| compound | case | functional | remark | core-level C 1s binding energy (from the vacuum level of the adsorbate-free surface, calibrated to one measured line) [eV] |
|---|---|---|---|---|
| hydroxylated α-Al$_{2}$O$_{3}$(0001) surface with 15.3 bridging OH groups per nm² | C atom (bonded to 3 H and Ga) of intact adsorbed GaMe, coverage 0.73 per nm² | r2SCAN ΔSCF on r2SCAN+rVV10 geometries | its lab check passed, but had no case like this | 287.74 |